Calculated properties

| Compound | Symmetry | Case | Theory | Remark | Formation energy with Fermi level at valence band top (charge +1) [eV] |
|---|---|---|---|---|---|
| LaTa3O9 | Pnma, orthorhombic | F_{O}, Wyckoff 4c, x = 0.44, y = 0.25, z = 0.52, in the chemical potential limit that most favors the defect | r²SCAN with HSE06 band edges | further charges may be stable | -3.08 |